First-principles data

| Compound | Symmetry | System | Method | Remark | Result |
|---|---|---|---|---|---|
| monoclinic SrH4O2Cl2 | #15 | Se on the Cl site, 1 in 8 | r2SCAN+D3(BJ) | - | substitution energy 3.40 eV |
| triclinic Sr2B2S5 | #1 | neutral missing Sr atom (10-fold site), 36-atom cell, from the pure elements | r2SCAN+D3(BJ) | doubtful | defect formation energy 7.86 eV |
| tetragonal NbTa4Ge3 | #140 | (010) facet, 10.1 Å film | HSE06 | - | work function 4.46 eV |
| YTiPt | P-62m | - | r2SCAN+D3(BJ) | - | calculated band gap 0.00 eV |